When MoBr4 on Si-precovered (17.7 nm⁻²), Si-terminated Mo3Si(110) (slab area 1.35 × 10⁻¹⁴ cm² per cell) is calculated with rev-vdW-DF2 (remark: the surface itself rearranges; the search may have missed a lower arrangement of the layer), the minimum adsorbate–surface Mo–Si distance is 2.52 Å, the minimum adsorbate–surface Br–Si distance is 2.40 Å and the longest intra-adsorbate Mo-Br bond length is 2.79 Å.
We ran rev-vdW-DF2 on Mo((CH3)3CN)2(N(CH3)2) adsorbed on Si-terminated Mo5Si3(110) and found that its minimum adsorbate–surface Mo–Si distance is 2.44 Å, its minimum Mo-Mo bond length between adsorbate and surface is 3.03 Å, its minimum adsorbate–surface N–Mo distance is 2.10 Å, its minimum adsorbate–surface N–Si distance is 1.88 Å, its largest C-C bond length inside the adsorbate is 1.54 Å and its longest intra-adsorbate Mo-N bond length is 2.35 Å.
We ran rev-vdW-DF2 on MoCl4 adsorbed on Si-terminated tetragonal MoSi2(112) precovered with 6.5 CH3 per nm² (slab area 1.24 × 10⁻¹⁴ cm² per cell) (remark: the surface itself rearranges; the layer rearranges into a higher form than its reference, and a lower one may exist; the layer has a lower arrangement that the search missed; may include a further rebuilding of the surface) and found that its minimum adsorbate–surface Mo–Si distance is 2.46 Å, its minimum Mo-Mo bond length between adsorbate and surface is 2.65 Å, its minimum adsorbate–surface Cl–Si distance is 2.23 Å and its longest intra-adsorbate Mo-Cl bond length is 2.57 Å.